r²SCANh predicts that In12Ga11Sn2P23 [Pmm2, No. 25] has a calculated band gap of 0.64 eV.
HSE predicts that ordered Cd0.75Zn0.25Se [P-43m, No. 215] has a calculated band gap of 1.70 eV.
DD-r²SCANH with spin-orbit coupling gives ZrTeO5 [C2/c, No. 15] a calculated band gap of 4.80 eV.
HSE gives AlPaCl8 [I-4, No. 82] a calculated band gap of 3.97 eV.
HSE gives Cs3Ga2Mo3Te7 [C2/m, No. 12] a calculated band gap of 0.00 eV.
r²SCAN predicts that YZnWO5 [Pbam, No. 55] has a calculated band gap of 1.57 eV.
r²SCANh gives Ag14RhI3F12 [C2/m, No. 12] a calculated band gap of 0.46 eV.
r²SCAN gives Ba3HfTi2O9 [P-3m1, No. 164] a calculated band gap of 2.59 eV.
r²SCAN predicts that Hf7Rh2B11 [Cmcm] has a calculated band gap of 0.00 eV.
HSE predicts that Ba2Sr3O(O2)4 [C2/m, No. 12] has a calculated band gap of 4.17 eV.
r²SCAN gives Y2Hf3 [Cmcm, No. 63] a calculated band gap of 0.00 eV.
r²SCAN gives W3Co2SiC [Fd-3m] a calculated band gap of 0.00 eV.
GGA-PBEsol predicts that Na2TiO3 [Cmc21, No. 36] has a calculated band gap of 4.12 eV.
HSE gives Mg2SnGeP4 [I-4, No. 82] a calculated band gap of 2.27 eV.
r²SCANh gives KNbTe2 [P63/mmc, No. 194] a calculated band gap of 1.13 eV.
HSE gives PrHSe [P63/mmc, No. 194] (remark: 4f levels left out) a calculated band gap of 2.70 eV.